First-principles data

According to MACE-MPA-0 (machine-learned potential), Pb2MgSnTe4 (#166) has a formation energy from the elements of -0.49 eV per atom. According to MACE-MPA-0 (machine-learned potential), Sn3PtS7Te (#160) has a formation energy from the elements of -0.35 eV per atom. At the r²SCAN level, Ge2Si (#156) shows a formation energy from the elements of 0.01 eV per atom. According to SevenNet-0 (machine-learned potential), NbTiN2 (#26) has a formation energy from the elements of -1.28 eV per atom. At the PBEsol level, SrNbNO2 (I4cm) shows a formation energy from the elements of -2.36 eV per atom. According to vdW-DF2, Cu4SnPbTe6 (Cm) has a formation energy from the elements of -0.16 eV per atom. At the r²SCAN level, ordered SnGe1.5Si0.5N4 (#160) (remark: doubtful: two programs disagree under PBEsol) shows a formation energy from the elements of -0.05 eV per atom. At the HSE06 level, Zr2VC2N (#164) (remark: doubtful: it includes the strain energy of another functional's geometry) shows a formation energy from the elements of -1.12 eV per atom. According to BEEF-vdW, Ga5N2As3 (#160) has a formation energy from the elements of -0.07 eV per atom. At the SevenNet-l3i5 (machine-learned potential) level, K2CaGeO4 (#82) shows a formation energy from the elements of -2.07 eV per atom. At the r²SCAN+rVV10 level, Ca2IrNi (#160) shows a formation energy from the elements of -0.21 eV per atom. At the SG4 level, ordered In0.75Ga0.25P0.5Sb0.5 (#8) shows a formation energy from the elements of -0.06 eV per atom. At the HSE06 level, Cr3MnSn2 (#99) shows a formation energy from the elements of 1.17 eV per atom. According to rVV10, Pt3Se4Te2 (P-3m1) has a formation energy from the elements of -0.33 eV per atom. At the PET-MAD-S 1.6 (machine-learned potential) level, SrPtZn (P4/nmm) shows a formation energy from the elements of -0.77 eV per atom. At the PBEsol level, Sc2Zr2Au (I4/mmm) shows a formation energy from the elements of -0.33 eV per atom. At the SevenNet-0 (machine-learned potential) level, Mg5CdO6 (#187) shows a formation energy from the elements of -2.35 eV per atom. According to PBEsol, ordered BaSrTiSe2.5S1.5 (#1) has a formation energy from the elements of -1.73 eV per atom. According to HSE06, Zr3PdAu5Al3 (#44) has a formation energy from the elements of -0.66 eV per atom. At the LDA level, Zn3STe2 (Cc) (remark: doubtful: it includes the strain energy of another functional's geometry) shows a formation energy from the elements of -0.56 eV per atom. At the r²SCAN level, Li3CeBi2 (P-3m1) shows a formation energy from the elements of -0.85 eV per atom. At the r²SCAN level, PdRh2Ga3 (#123) shows a formation energy from the elements of -0.66 eV per atom. According to PBEsol, Au2AgZn (#123) has a formation energy from the elements of -0.16 eV per atom. According to r²SCAN+rVV10, CoBa2I6 (C2/m) has a formation energy from the elements of -1.68 eV per atom. At the BEEF-vdW level, Al3C (#166) shows a formation energy from the elements of -0.01 eV per atom. According to PBEsol, Sc5YO9 (#157) has a formation energy from the elements of -3.53 eV per atom. According to HSE06, Li5H4F (#12) (remark: doubtful: it includes the strain energy of another functional's geometry) has a formation energy from the elements of -0.96 eV per atom. According to r²SCAN, ScTiRu (#189) has a formation energy from the elements of -0.42 eV per atom. According to PBEsol, Ba6ZrSe5O3 (#42) has a formation energy from the elements of -2.20 eV per atom. At the LDA level, LaAgO (#129) shows a formation energy from the elements of -2.15 eV per atom. At the PBEsol level, CuWS4 (#13) shows a formation energy from the elements of -0.29 eV per atom. At the r²SCAN level, CaCl4 (P-1) shows a formation energy from the elements of -1.64 eV per atom.